- ZnSeO4 [I41/a], +1.5% strain applied along the [100] axis: r2SCAN+D3(BJ) atomic volume 11.3 Å³ per atom